DFT results

Calculations on Al interstitial in a-La₂Hf₂O₇ (q = +1, average of the lowest-energy sites of the cells) with r²SCAN (remark: this method missed its lab check; a learned potential made the glass; charge or spin leaves the guest in some cells) yield a distance from Al to its nearest atom of 1.75 Å. With r²SCAN, we obtain for interstitial Al at the Si core of the 90° Shockley partial in SiC (space group F-43m) (Burgers vector 1/6⟨112⟩, line along ⟨110⟩, glide plane (111), core structure: glide set, with the double-period reconstruction, one defect per 12.3 Å of line) a distance from Al to its nearest atom (in the bulk, charge +3) of 1.89 Å and a Löwdin charge of Al (in the bulk, charge +3) of 0.89 e. With r²SCAN, we obtain for Al on In's site at the In core of the 90° Shockley partial in InP (space group F-43m) (Burgers vector 1/6⟨112⟩, line along ⟨110⟩, glide plane (111), core structure: glide set, with the double-period reconstruction, one defect per 16.7 Å of line) a distance from Al to its nearest atom (in the bulk, charge 0) of 2.40 Å, a Löwdin charge of Al (in the bulk, charge 0) of 0.41 e and a relaxation volume (in the bulk, charge 0) of -12.1 Å³. With GGA-PBEsol, we obtain for Al on Pt's site at the 1/2⟨110⟩ 60° dislocation in Pt (space group Fm-3m) (Burgers vector 1/2⟨110⟩, line along ⟨110⟩, glide plane (111), one defect per 8.3 Å of line) a distance from Al to its nearest atom (at the core) of 2.65 Å, a Löwdin charge of Al (at the core) of -0.49 e, a distance of its best site from the core's centre of 5.3 Å and an excess Voronoi volume of its best site in the clean core of -1.1 %.